Simulation summary

a free-standing (0001) film of 6 cation layers cut from wurtzite (P63mc) GaN, 2×2 cell, with 2 × (NH2⁻ added on the positive face and H⁺ added on the negative face) per 35 Å² cell by r2SCAN+rVV10 (remark: not checked against measurements) → effective coordination number in cation layer 1, counted from the positively polarized surface 3.7, effective coordination number in cation layer 2, counted from the positively polarized surface 3.8, effective coordination number in cation layer 3, counted from the positively polarized surface 3.9, effective coordination number in cation layer 4, counted from the positively polarized surface 3.9, effective coordination number in cation layer 5, counted from the positively polarized surface 3.9, effective coordination number in cation layer 6, counted from the positively polarized surface 3.8